rev-vdW-DF2 gives the surface reaction CH3C(CH3)N(ads) + O(ads) → CH3C(CH2)N(ads) + OH(ads) on Mo(321) (remark: this method missed its lab check) an activation barrier from the separately adsorbed reactants of 1.12 eV.
r2SCAN+rVV10//rev-vdW-DF2 predicts that the reaction Ru(dmpd)2* + H* → Ru(dmpd)* + Hdmpd* on Ru(10-15) (Hdmpd: 2,4-dimethyl-1,3-pentadiene, dmpd: 2,4-dimethylpentadienyl) (remark: the same calculation in rev-vdW-DF2 missed its lab check; only an estimate, as no saddle converged) has an activation barrier from the separately adsorbed reactants of 1.68 eV.